Calculated properties

crystal & space group & method & remark & highest optical phonon frequency at Γ [cm^-1] \\
\hline
trigonal platinum silicide (Pt$_{2}$Si$_{3}$) & P$\bar{3}$m1, no. 164 & PET-OMAD-S (machine-learned potential) & without LO-TO splitting & 332 \\
rhombohedral ZrSiC$_{2}$ & R3m, no. 160 & MACE-MPA-0 (machine-learned potential) & without LO-TO splitting & 657 \\